Relaxed structures from a DFT study of these cases:
- an N vacancy with added H near the interface of SiO2 on the polar faces of Al0.25Ga0.75N
- an N vacancy near the interface of SiO2 on the polar faces of Al0.25Ga0.75N

They can include metastable forms and reference structures, such as a clean host or a free molecule. Learned potentials proposed many of the starting structures, and made any amorphous part.

A periodic cell (Al20Ga59H7N74O73Si33, charge +1, net moment 1 μB), relaxed in r2SCAN:
266
Lattice="11.4786 0 0 -0.4415 11.4701 0 0.8757 -0.6175 24.9292" pbc="T T T"
N 2.291 8.851 0.429
N 8.482 7.192 0.502
N 4.613 11.074 0.565
N 9.392 4.173 0.666
N 6.232 4.913 0.726
N 3.286 5.735 0.701
N 0.147 6.461 0.682
N 5.415 7.947 0.665
N 1.868 0.431 0.85
N 7.212 1.922 0.845
N 1.024 3.413 0.825
N 10.746 9.576 0.824
N 7.776 10.338 0.828
N 10.366 1.149 0.909
N 4.121 2.717 0.934
Ga 8.019 5.418 1.236
Ga 1.909 7.046 1.237
Ga 10.284 7.726 1.212
Ga 4.085 9.312 1.185
Ga 6.783 0.102 1.314
Ga 3.735 0.867 1.272
Ga 11.143 4.716 1.31
Ga 7.205 8.531 1.288
Al 1.043 10.081 1.251
Al 0.585 1.677 1.43
Ga 9.003 2.408 1.371
Ga 2.774 3.996 1.401
Al 5.009 6.191 1.353
Al 9.479 10.871 1.405
Ga 5.898 3.19 1.471
N 8.02 5.47 3.227
N 1.963 7.036 3.236
N 10.264 7.741 3.196
N 7.144 8.505 3.239
N 4.095 9.248 3.2
N 1.092 10.005 3.177
N 6.764 0.115 3.275
N 3.715 0.881 3.261
N 0.619 1.673 3.299
N 8.963 2.433 3.321
N 2.797 4.025 3.34
N 11.161 4.714 3.262
N 4.993 6.242 3.26
N 9.437 10.817 3.284
N 5.894 3.234 3.389
Ga 1.937 0.351 3.837
Ga 0.157 6.504 3.843
Al 5.41 8.01 3.839
Ga 10.774 9.522 3.826
Ga 10.313 1.152 3.883
Ga 7.198 1.906 3.925
Ga 4.108 2.683 3.91
Ga 1.023 3.465 3.918
Ga 9.383 4.237 3.891
Al 6.304 5.002 3.897
Al 3.251 5.773 3.886
Ga 8.501 7.243 3.86
Al 2.371 8.782 3.85
Ga 7.651 10.295 3.867
Ga 4.562 11.044 3.872
N 1.921 0.365 5.798
N 10.304 1.148 5.823
N 9.433 4.252 5.846
N 6.303 5.004 5.802
N 3.22 5.783 5.801
N 0.18 6.48 5.827
N 8.503 7.269 5.819
N 5.395 8.052 5.761
N 2.394 8.766 5.791
N 10.762 9.535 5.782
N 7.61 10.331 5.829
N 7.178 1.883 5.869
N 4.099 2.684 5.863
N 0.988 3.48 5.858
N 4.589 11.038 5.856
Al 6.767 0.125 6.402
Ga 3.687 0.875 6.412
Ga 0.599 1.66 6.418
Ga 8.971 2.439 6.405
Ga 2.771 3.99 6.446
Al 11.173 4.73 6.425
Al 1.916 7.011 6.4
Ga 10.285 7.758 6.407
Al 4.128 9.286 6.41
Ga 1.042 10.052 6.412
Ga 9.416 10.814 6.375
Ga 5.877 3.221 6.462
Ga 8.061 5.488 6.485
Ga 4.992 6.276 6.489
Ga 7.159 8.53 6.454
N 6.792 0.161 8.303
N 8.971 2.436 8.33
N 11.176 4.707 8.318
N 1.923 7 8.315
N 9.416 10.809 8.313
N 3.658 0.917 8.39
N 0.629 1.62 8.367
N 5.839 3.261 8.437
N 2.807 3.947 8.403
N 8.006 5.464 8.447
N 10.246 7.777 8.357
N 7.108 8.506 8.432
N 4.166 9.284 8.352
N 1.04 10.111 8.404
N 5.036 6.284 8.505
Ga 10.288 1.138 8.904
Al 4.104 2.69 8.945
Ga 0.107 6.502 8.919
Ga 2.378 8.792 8.897
Ga 7.652 10.303 8.919
Ga 4.598 11.112 8.893
Al 1.929 0.407 8.951
Ga 7.208 1.965 8.957
Ga 1.015 3.426 9.009
Ga 9.406 4.21 8.987
Ga 3.251 5.722 9.042
Ga 10.71 9.547 8.965
Al 6.296 4.986 9.13
Ga 8.487 7.254 9.064
Al 5.397 8.051 9.137
N 10.263 1.149 10.809
N 4.073 2.653 10.805
N 0.118 6.528 10.844
N 7.678 10.298 10.842
N 1.928 0.404 10.896
N 7.265 1.979 10.917
N 9.422 4.149 10.905
N 2.312 8.738 10.862
N 0.972 3.33 10.966
N 8.491 7.249 11.007
N 10.71 9.571 10.964
N 6.285 4.953 11.119
N 3.167 5.748 11.052
N 5.298 8.122 11.136
Al 1.819 6.979 11.256
Ga 1.013 10.075 11.26
Ga 6.94 0.203 11.44
Ga 3.71 0.939 11.507
Al 0.501 1.562 11.498
Al 9.034 2.423 11.513
Ga 11.183 4.71 11.506
Ga 9.405 10.869 11.49
Ga 5.81 3.099 11.6
Ga 7.189 8.548 11.637
Ga 2.717 3.888 11.669
Ga 8.152 5.431 11.682
Ga 10.268 7.75 11.719
Ga 4.948 6.215 11.848
Al 3.825 9.032 11.933
H 3.842 10.993 12.117
O 6.741 -0.277 13.138
O 11.648 0.889 13.078
O 5.257 2.084 13.078
O 9.281 2.146 13.204
H 2.83 3.745 13.181
O 11.43 5.192 13.234
H 10.483 7.908 13.227
O 8.748 5.294 13.381
O 2.857 8.902 13.372
O 7.547 8.854 13.397
O 8.967 11.066 13.628
O 4.914 6.321 13.673
Si 10.257 1.072 13.903
Si 7.418 10.346 13.958
Si 10.14 5.243 14.201
Si 5.323 2.322 14.691
O 6.447 3.49 14.903
Si 3.095 9.098 14.986
O 4.232 10.244 14.988
O 3.812 2.666 15.151
O 10.26 3.958 15.173
O 3.11 5.179 15.23
Si 4.297 6.3 15.176
O 10.169 6.521 15.224
O 10.67 1.419 15.418
O 6.871 10.425 15.474
O 5.788 1.068 15.582
O 1.251 3.178 15.631
O 3.596 7.702 15.553
Si 2.774 3.706 15.824
O 1.795 9.501 15.856
Si 5.374 10.961 15.883
Si 11.163 2.896 15.961
O 7.932 5.432 16.036
Si 7.277 3.94 16.226
O 5.361 6.178 16.407
Si 9.054 6.585 16.384
O 8.623 8.155 16.584
O 8.328 2.826 16.747
O 10.844 9.636 16.701
Si 0.898 9.386 17.211
O 3.07 3.755 17.389
O 6.194 4.01 17.441
Si 9.411 9.318 17.413
O 4.99 10.607 17.397
O 10.793 2.96 17.543
O 8.481 10.625 17.685
Si 5.778 5.523 17.846
O 9.631 6.15 17.835
O 1.028 7.949 17.987
Si 9.257 2.831 18.095
O 1.377 10.558 18.246
O 7.078 6.127 18.646
Si 3.168 4.577 18.76
O 4.502 5.506 18.822
Si 5.395 -0.395 18.949
O 9.091 1.466 18.92
O 1.895 5.558 18.898
O 9.847 8.843 18.903
Si 8.472 -0.015 19.031
Si 8.615 5.662 19.006
O 4.436 0.907 19.107
O 8.798 4.049 19.072
O 6.896 0.081 19.258
Si 1.448 7.059 19.295
Si 1.641 -0.4 19.787
O 3.285 3.407 19.845
O 4.477 9.779 19.816
O 2.065 1.138 20.037
O 2.717 7.784 19.983
Si 3.536 1.839 20.104
Si 9.941 9.776 20.234
O 11.143 10.847 20.207
O 8.606 10.668 20.331
O 9.068 6.353 20.386
O 11.711 6.844 20.37
Si 3.299 9.107 20.709
O 2.108 10.196 20.797
Si 10.31 7.071 21.133
O 10.117 8.661 21.367
O 4.337 1.902 21.502
O 5.789 -0.242 22.069
O 3.66 8.683 22.244
Si 5.254 1.172 22.587
O 10.2 6.461 22.667
O 6.171 8.642 23.128
O 5.345 4.185 23.219
O 1.558 7.325 23.223
O 11.511 4.236 23.273
O 2.75 4.724 23.323
O 6.454 1.947 23.363
O 10.173 1.912 23.377
O 8.787 4.118 23.359
O 7.42 6.261 23.387
O 1.549 0.895 23.476
O 4.696 6.615 23.515
Si 2.696 8.396 23.532
Ga 6.018 10.376 23.497
O 8.201 -0.551 23.558
Ga 1.177 5.583 23.648
O 8.741 8.335 23.56
O 10.338 10.358 23.604
O 4.136 0.658 23.731
Ga 7.023 3.734 23.7
Si 8.974 6.753 23.692
O 1.995 9.876 23.663
Ga 11.281 0.603 23.849
Si 10.209 3.462 23.775
Si 4.203 5.088 23.823
Si 6.163 7.244 23.812
Si 2.714 -0.041 24.016
Si 8.864 9.866 23.982
H 8.048 1.28 24.747
H 1.928 2.789 24.728
H 11.567 9.047 24.731
H 5.09 2.15 24.849

A periodic cell (Al20Ga59H7N74O73Si33, charge -2), relaxed in r2SCAN:
266
Lattice="11.4786 0 0 -0.4415 11.4701 0 0.8757 -0.6175 24.9292" pbc="T T T"
N 2.292 8.862 0.403
N 8.482 7.205 0.494
N 4.616 11.078 0.544
N 9.392 4.182 0.636
N 5.417 7.951 0.647
N 6.233 4.917 0.698
N 3.288 5.739 0.679
N 0.148 6.468 0.659
N 1.868 0.433 0.819
N 7.213 1.929 0.816
N 1.025 3.416 0.802
N 10.751 9.584 0.8
N 7.779 10.346 0.801
N 10.37 1.156 0.883
N 4.119 2.72 0.901
Ga 8.019 5.423 1.236
Ga 1.91 7.051 1.236
Ga 10.288 7.734 1.216
Ga 4.086 9.316 1.189
Ga 6.784 0.111 1.315
Ga 3.735 0.871 1.275
Ga 11.145 4.72 1.305
Al 5.01 6.195 1.349
Ga 7.204 8.54 1.294
Al 1.046 10.086 1.256
Al 0.589 1.68 1.425
Ga 9.003 2.416 1.362
Ga 2.776 3.997 1.396
Al 9.482 10.876 1.397
Ga 5.894 3.194 1.459
N 3.715 0.883 3.233
N 11.16 4.718 3.239
N 8.016 5.471 3.207
N 4.992 6.245 3.242
N 1.963 7.039 3.214
N 10.263 7.744 3.177
N 7.14 8.507 3.223
N 4.094 9.249 3.174
N 1.095 10.008 3.16
N 6.762 0.119 3.25
N 0.622 1.674 3.279
N 8.964 2.438 3.292
N 2.797 4.026 3.318
N 9.438 10.82 3.257
N 5.889 3.239 3.36
Ga 10.773 9.527 3.833
Ga 1.944 0.356 3.858
Ga 10.313 1.154 3.884
Ga 7.195 1.914 3.922
Ga 4.106 2.679 3.926
Ga 1.023 3.468 3.924
Ga 9.383 4.239 3.896
Al 6.299 5.002 3.904
Al 3.249 5.772 3.892
Ga 0.156 6.506 3.854
Ga 8.499 7.245 3.867
Al 5.403 8.014 3.852
Al 2.375 8.785 3.86
Ga 7.65 10.3 3.871
Ga 4.557 11.048 3.885
N 1.931 0.365 5.788
N 10.299 1.147 5.799
N 7.173 1.89 5.835
N 4.091 2.675 5.847
N 0.983 3.485 5.841
N 9.432 4.255 5.827
N 6.297 5.003 5.788
N 3.213 5.779 5.784
N 0.178 6.48 5.811
N 8.501 7.266 5.804
N 5.384 8.057 5.753
N 2.401 8.764 5.772
N 10.757 9.532 5.763
N 7.608 10.326 5.8
N 4.585 11.037 5.824
Al 6.757 0.126 6.404
Ga 0.599 1.657 6.427
Ga 8.963 2.436 6.415
Al 11.17 4.73 6.442
Al 1.919 7.013 6.415
Ga 10.283 7.758 6.425
Ga 1.045 10.048 6.424
Ga 9.409 10.815 6.386
Ga 3.703 0.865 6.492
Ga 5.862 3.214 6.491
Ga 2.772 3.982 6.473
Ga 8.053 5.484 6.498
Ga 4.982 6.275 6.509
Ga 7.15 8.529 6.465
Al 4.13 9.306 6.467
N 6.807 0.166 8.236
N 0.619 1.621 8.34
N 8.973 2.442 8.315
N 11.163 4.712 8.319
N 1.915 6.996 8.303
N 9.411 10.805 8.3
N 3.673 0.905 8.414
N 5.822 3.253 8.427
N 2.793 3.944 8.4
N 7.997 5.46 8.437
N 10.241 7.766 8.355
N 7.098 8.493 8.413
N 4.165 9.299 8.373
N 1.032 10.092 8.364
N 5.019 6.273 8.488
Ga 10.284 1.138 8.916
Ga 2.382 8.794 8.928
Ga 7.62 10.318 8.912
Al 1.936 0.4 8.982
Ga 7.201 1.939 8.962
Al 4.078 2.669 9.043
Ga 1.008 3.414 9.025
Ga 9.394 4.203 9.011
Ga 0.117 6.502 8.951
Ga 10.706 9.548 8.972
Al 6.28 4.975 9.139
Ga 3.233 5.718 9.082
Ga 8.473 7.252 9.076
Al 5.373 8.046 9.15
Ga 4.653 11.159 9.19
N 1.755 0.37 10.804
N 10.2 1.153 10.812
N 7.614 10.287 10.814
N 7.228 1.938 10.882
N 4.04 2.749 10.856
N 9.391 4.135 10.925
N 11.586 6.51 10.872
N 2.243 8.721 10.868
N 0.941 3.324 10.96
N 8.475 7.239 11.01
N 10.648 9.548 10.952
N 6.297 4.972 11.094
N 3.145 5.781 11.065
N 5.281 8.045 11.117
Ga 6.559 0.093 11.243
Ga 0.968 10.095 11.216
Al 1.799 6.995 11.349
Ga 9.316 10.864 11.43
Al 0.473 1.528 11.47
Al 8.94 2.385 11.516
Ga 5.792 3.09 11.52
Ga 11.164 4.683 11.51
Ga 7.145 8.555 11.601
Ga 2.723 3.884 11.666
Ga 8.128 5.426 11.687
Ga 10.242 7.757 11.704
Ga 4.947 6.2 11.841
Al 3.8 9.041 11.921
H 3.957 10.607 12.123
Ga 3.44 1.095 12.364
O 6.747 -0.153 13.046
O 11.613 0.946 13.088
O 5.463 2.313 13.143
O 9.25 2.205 13.223
H 2.647 3.923 13.197
H 10.465 7.888 13.217
O 11.39 5.157 13.254
O 8.706 5.323 13.419
O 2.872 8.546 13.382
O 7.488 8.914 13.362
O 8.939 11.102 13.634
O 4.964 6.212 13.708
Si 10.219 1.105 13.881
Si 7.359 10.433 13.862
Si 10.105 5.241 14.209
Si 5.365 2.415 14.717
Si 3.132 8.98 14.929
O 4.144 10.244 14.912
O 3.848 2.793 15.146
O 6.478 3.539 15.085
O 10.234 3.994 15.246
Si 4.365 6.282 15.203
O 10.169 6.524 15.249
O 3.062 5.287 15.316
O 10.647 1.444 15.415
O 6.809 10.471 15.399
O 5.693 1.091 15.58
O 1.25 3.217 15.648
O 3.831 7.74 15.654
Si 2.768 3.772 15.811
O 1.809 9.335 15.818
Si 5.302 10.97 15.782
Si 11.162 2.904 15.957
O 7.975 5.417 16.177
Si 7.322 3.927 16.372
Si 9.088 6.588 16.427
O 5.407 6.049 16.456
O 8.621 8.153 16.61
O 10.87 9.601 16.692
O 8.371 2.792 16.839
Si 0.928 9.32 17.168
O 4.959 10.59 17.322
O 3.079 3.767 17.39
Si 9.431 9.32 17.396
O 10.846 2.935 17.569
O 6.291 3.978 17.641
O 8.537 10.653 17.667
Si 5.817 5.498 17.927
O 9.678 6.199 17.894
O 1.024 7.911 18.005
Si 9.327 2.824 18.153
O 1.417 10.51 18.192
O 7.107 6.141 18.732
Si 3.188 4.57 18.761
Si 5.406 -0.411 18.861
O 1.907 5.536 18.934
O 4.516 5.504 18.878
O 9.85 8.84 18.894
Si 8.497 -0.014 19.016
O 9.13 1.467 18.996
Si 8.658 5.678 19.045
O 4.467 0.905 19.051
O 8.889 4.068 19.118
O 6.912 0.052 19.189
Si 1.469 7.041 19.308
Si 1.663 -0.425 19.72
O 3.299 3.387 19.838
O 4.486 9.786 19.775
O 2.092 1.112 19.966
O 2.749 7.773 19.97
Si 3.561 1.818 20.053
O 11.158 10.852 20.139
Si 9.959 9.778 20.212
O 8.613 10.653 20.32
O 9.101 6.366 20.433
O 11.748 6.837 20.404
Si 3.321 9.108 20.681
O 2.11 10.179 20.753
Si 10.349 7.087 21.159
O 10.173 8.682 21.358
O 4.355 1.866 21.455
O 5.8 -0.263 22.059
O 3.674 8.692 22.221
Si 5.264 1.155 22.558
O 10.235 6.49 22.696
O 6.182 8.642 23.11
O 5.345 4.183 23.199
O 11.512 4.247 23.239
O 1.576 7.33 23.192
O 6.462 1.947 23.317
O 10.194 1.923 23.338
O 8.786 4.106 23.317
O 2.756 4.737 23.297
O 1.555 0.898 23.439
O 7.438 6.272 23.373
O 8.203 -0.545 23.526
O 4.711 6.614 23.489
Si 2.705 8.408 23.515
O 8.75 8.353 23.526
Ga 6.021 10.372 23.505
Ga 1.18 5.592 23.64
O 2.001 9.887 23.614
O 10.337 10.375 23.57
O 4.136 0.664 23.695
Ga 7.025 3.732 23.689
Si 8.984 6.777 23.697
Ga 11.291 0.614 23.841
Si 10.212 3.47 23.751
Si 4.208 5.092 23.81
Si 6.173 7.247 23.803
Si 2.717 -0.036 23.993
Si 8.867 9.882 23.965
H 8.05 1.28 24.72
H 1.93 2.791 24.707
H 11.578 9.049 24.708
H 5.076 2.15 24.817

A periodic cell (Al20Ga59H7N74O73Si33, charge +2), relaxed in r2SCAN:
266
Lattice="11.4786 0 0 -0.4415 11.4701 0 0.8757 -0.6175 24.9292" pbc="T T T"
N 8.475 7.166 0.499
N 2.283 8.829 0.471
N 4.606 11.054 0.601
N 9.388 4.148 0.699
N 3.278 5.707 0.736
N 0.145 6.437 0.718
N 5.4 7.925 0.706
N 6.222 4.885 0.762
N 1.866 0.403 0.881
N 10.359 1.122 0.943
N 7.21 1.892 0.884
N 1.019 3.385 0.861
N 10.738 9.551 0.858
N 7.766 10.315 0.857
N 4.116 2.683 0.972
Ga 10.275 7.701 1.236
Ga 4.078 9.293 1.224
Ga 3.728 0.835 1.314
Ga 11.14 4.691 1.342
Ga 8.014 5.396 1.254
Ga 1.904 7.021 1.275
Ga 7.202 8.505 1.308
Al 1.034 10.055 1.288
Ga 6.775 0.072 1.353
Ga 9.002 2.382 1.405
Ga 2.77 3.967 1.431
Al 5.002 6.165 1.386
Al 9.471 10.844 1.438
Al 0.579 1.646 1.46
Ga 5.896 3.161 1.503
N 10.265 7.713 3.229
N 1.091 9.972 3.215
N 6.763 0.076 3.326
N 3.716 0.842 3.312
N 0.618 1.633 3.332
N 11.162 4.682 3.298
N 8.024 5.443 3.254
N 4.993 6.211 3.295
N 1.961 7.005 3.274
N 7.148 8.474 3.268
N 4.095 9.219 3.252
N 9.438 10.784 3.321
N 8.968 2.396 3.359
N 5.901 3.199 3.424
N 2.797 3.992 3.374
Ga 1.932 0.313 3.873
Ga 10.316 1.113 3.927
Ga 4.112 2.652 3.932
Ga 1.021 3.425 3.944
Ga 9.382 4.203 3.917
Al 6.31 4.972 3.92
Al 3.25 5.743 3.916
Ga 0.155 6.474 3.877
Ga 8.505 7.215 3.891
Al 5.416 7.977 3.867
Al 2.367 8.749 3.888
Ga 10.776 9.492 3.867
Ga 7.659 10.257 3.908
Ga 4.565 11.008 3.92
Ga 7.205 1.87 3.955
N 1.924 0.319 5.838
N 6.318 4.97 5.829
N 3.223 5.753 5.836
N 5.409 8.014 5.797
N 2.393 8.724 5.834
N 10.781 9.505 5.832
N 10.315 1.099 5.876
N 7.193 1.837 5.904
N 4.11 2.652 5.887
N 0.99 3.427 5.886
N 9.436 4.207 5.874
N 0.18 6.443 5.871
N 8.513 7.244 5.858
N 7.629 10.29 5.882
N 4.596 10.995 5.955
Al 6.802 0.087 6.441
Ga 3.667 0.861 6.426
Ga 8.986 2.394 6.442
Ga 2.769 3.953 6.449
Al 11.178 4.683 6.44
Al 1.914 6.974 6.443
Al 4.121 9.213 6.436
Ga 9.436 10.767 6.447
Ga 0.609 1.609 6.472
Ga 5.896 3.181 6.467
Ga 8.081 5.459 6.504
Ga 5.004 6.237 6.506
Ga 10.294 7.737 6.453
Ga 7.167 8.495 6.503
Ga 1.058 10.013 6.481
N 11.184 4.643 8.328
N 6.797 0.107 8.38
N 3.672 0.889 8.434
N 0.664 1.549 8.432
N 8.984 2.372 8.374
N 5.87 3.217 8.436
N 2.808 3.901 8.396
N 1.924 6.956 8.373
N 10.263 7.771 8.41
N 4.16 9.212 8.413
N 9.44 10.751 8.399
N 8.042 5.442 8.467
N 5.054 6.247 8.53
N 7.107 8.476 8.493
N 1.091 10.07 8.481
Ga 4.57 11.049 8.642
Al 4.127 2.679 8.936
Ga 0.082 6.441 8.915
Ga 10.315 1.088 8.965
Ga 7.219 1.925 9.001
Ga 1.027 3.372 9.027
Ga 9.42 4.158 8.999
Ga 3.27 5.66 9.025
Ga 2.378 8.733 9.015
Ga 7.673 10.256 9.009
Al 1.972 0.352 9.07
Al 6.333 4.942 9.101
Ga 8.505 7.239 9.104
Ga 10.78 9.524 9.086
Al 5.408 8.002 9.205
N 4.106 2.735 10.775
N 11.551 6.44 10.837
N 10.308 1.1 10.874
N 9.429 4.091 10.914
N 7.675 10.274 10.943
N 2.067 0.367 11.041
N 7.271 1.934 10.972
N 0.986 3.278 10.98
N 3.189 5.681 11.035
N 2.325 8.576 10.998
H 5.056 -0.055 11.148
N 6.353 4.896 11.057
Al 1.785 6.836 11.149
N 8.51 7.258 11.052
N 10.839 9.572 11.093
N 5.299 8.043 11.247
Al 9.056 2.376 11.547
Ga 11.18 4.635 11.519
Ga 6.949 0.184 11.565
Ga 3.804 1.085 11.626
Al 0.558 1.514 11.569
Ga 5.832 3.085 11.57
Ga 8.181 5.409 11.639
Ga 1.191 10.039 11.624
Ga 9.455 10.82 11.554
Ga 2.725 3.864 11.658
Ga 5.01 6.094 11.748
Ga 10.315 7.725 11.747
Ga 7.199 8.519 11.752
Al 3.749 8.662 12.2
O 5.02 1.95 13.043
O 11.693 0.877 13.165
O 9.307 2.114 13.237
H 2.771 3.675 13.167
O 11.432 5.14 13.243
O 2.62 9.87 13.169
O 6.843 -0.126 13.298
O 8.737 5.306 13.341
H 10.541 7.849 13.256
O 7.478 8.906 13.518
O 5.083 5.873 13.567
O 9.032 11.042 13.757
Si 10.289 1.07 13.97
O 3.565 7.832 14.065
Si 7.463 10.408 14.086
Si 10.118 5.263 14.166
Si 5.183 2.333 14.657
O 6.419 3.413 14.682
Si 3.037 9.328 14.692
Si 4.21 6.378 14.809
O 4.388 10.109 14.951
O 3.746 2.9 15.126
O 2.933 5.412 15.102
O 10.122 4 15.163
O 10.156 6.566 15.156
O 10.659 1.483 15.481
O 5.538 1.078 15.6
O 1.136 3.335 15.605
O 6.9 10.56 15.601
Si 2.645 3.918 15.749
O 7.769 5.66 15.805
O 1.998 9.212 15.879
Si 5.356 10.988 15.921
Si 11.062 2.999 15.981
Si 7.126 4.149 15.975
O 5.001 6.729 16.203
Si 8.981 6.712 16.246
O 8.703 8.319 16.464
O 11.043 9.598 16.649
O 8.098 3.084 16.697
O 5.861 4.4 16.968
Si 1.043 9.255 17.238
O 2.889 4.02 17.309
Si 9.565 9.407 17.33
O 4.861 10.569 17.379
O 10.597 3.122 17.536
Si 5.571 5.884 17.551
O 8.761 10.797 17.573
O 9.465 6.21 17.705
Si 9.035 3.027 18.035
O 1.091 7.812 17.986
O 1.579 10.427 18.236
O 6.912 6.36 18.372
O 4.382 5.763 18.623
Si 3.183 4.667 18.737
O 8.833 1.635 18.803
O 9.919 8.917 18.835
Si 8.567 0.056 18.907
Si 8.403 5.838 18.877
O 8.53 4.222 19.021
Si 5.018 10.947 18.954
O 7.015 -0.218 19.111
O 4.642 0.855 19.189
O 1.885 5.501 19.199
Si 1.39 7.024 19.403
O 3.597 3.411 19.646
Si 1.806 -0.38 19.732
O 2.187 1.193 19.823
O 4.538 9.648 19.815
Si 3.674 1.85 20.041
O 2.57 7.86 20.111
O 8.857 6.551 20.247
Si 10.032 9.852 20.172
O 11.325 10.809 20.157
O 8.801 10.878 20.229
O 11.543 6.858 20.323
Si 3.329 9.125 20.772
O 2.297 10.37 20.836
Si 10.138 7.134 21.063
O 10.035 8.734 21.32
O 4.297 1.917 21.527
O 5.78 -0.242 22.067
O 3.671 8.684 22.301
Si 5.223 1.164 22.599
O 10.046 6.443 22.551
O 5.338 4.186 23.239
O 1.56 7.301 23.249
O 6.148 8.636 23.179
O 11.46 4.28 23.295
O 6.42 1.93 23.391
O 10.184 1.908 23.398
O 8.764 4.1 23.402
O 2.74 4.683 23.358
O 7.371 6.245 23.416
O 1.539 0.873 23.513
Ga 6.002 10.378 23.513
O 8.189 -0.564 23.582
O 4.655 6.607 23.559
O 8.723 8.321 23.581
Si 2.694 8.373 23.576
O 10.327 10.34 23.636
O 4.124 0.626 23.745
Ga 7.003 3.71 23.732
Ga 1.182 5.564 23.683
Si 8.928 6.732 23.686
O 1.974 9.847 23.696
Si 10.195 3.455 23.805
Ga 11.27 0.585 23.883
Si 4.189 5.067 23.857
Si 6.127 7.232 23.852
Si 2.703 -0.07 24.043
Si 8.85 9.85 24.006
H 8.048 1.244 24.786
H 1.925 2.756 24.764
H 11.561 9.028 24.766
H 5.089 2.105 24.886
